DFT results

| Compound | Case | Functional | Remark | Result |
|---|---|---|---|---|
| pristine (10$\bar{1}$0) surface of wurtzite ZnO | ordered monolayer of the thiol C11H25NS (R-SH → RS* + H*, R = 11-aminoundecyl, H* on a surface anion) | rev-vdW-DF2 | not checked against measurements; a small difference, which magnifies errors | grafting energy per additional molecule between grafting densities of 2.98 and 3.98 nm⁻² (negative = favourable) -2.5 eV; grafting energy per additional molecule between grafting densities of 3.98 and 4.47 nm⁻² (negative = favourable) -2.5 eV |
| adsorbate-free β-Ga$_{2}$O$_{3}$(010) | Si atom (in SiH2; bonded to 2 H, and to 2 O of the surface) of reacted SiH2I2 (split into SiH2 (on O) and 2 × I (on Ga)), at a coverage of 0.73/nm² | HSE06 ΔSCF on r2SCAN+rVV10 geometries | its lab check passed, but had no case like this; the surface is metastable, as it has a lower form; other products may be lower | E$_{B}$(Si 2p3/2) (adsorbate-free surface E$_{vac}$ = 0, calibrated to one experimental line) 108.11 eV |